{"formula": "Fr2NaMoBr6", "sg": "Fm-3m", "xc": "r2SCAN+U+rVV10", "heat of formation [eV/atom]": -1.57}
{"formula": "MgGaGe", "sg": "R-3m", "xc": "r2SCAN meta-GGA", "reflectance (λ = 450 nm) [%]": 66, "reflectance (λ = 550 nm) [%]": 60, "reflectance (λ = 633 nm) [%]": 56, "reflectance (λ = 650 nm) [%]": 56}
{"formula": "La3PtO7", "sg": "Cmcm", "xc": "r2SCAN meta-GGA", "magnetic moment [Bohr magnetons per atom]": 0.09}
{"formula": "LaSe2 (lanthanum diselenide)", "sg": "I4/mmm", "xc": "r2SCAN+rVV10", "mean ε2 over 800–2500 nm (interband only, no Drude term)": 3.2}
{"formula": "ScNi2Sn", "sg": "P63/mmc", "xc": "r2SCAN meta-GGA", "L*": 73, "redness (a*)": 0.00, "color parameter b*": 3, "CIELAB chroma C*": 3}
{"formula": "Ba3CeSe7", "sg": "Imm2", "xc": "r2SCAN+rVV10", "average partial charge on barium by Bader partitioning [e]": 1.44, "average partial charge on cerium by Bader partitioning [e]": 1.85, "average partial charge on selenium by Bader partitioning [e]": -0.88}
{"formula": "Li2CrP2O7", "sg": "P21", "xc": "HSE06 hybrid DFT", "size of the largest magnetic moment inside any chromium atomic sphere [μ_B]": 3.11}
{"formula": "NiCo5Se8", "sg": "F-43m", "xc": "r2SCAN meta-GGA", "first-neighbor distance r(Ni–Se) [Å]": 2.31, "first-neighbor distance r(Co–Se) [Å]": 2.33}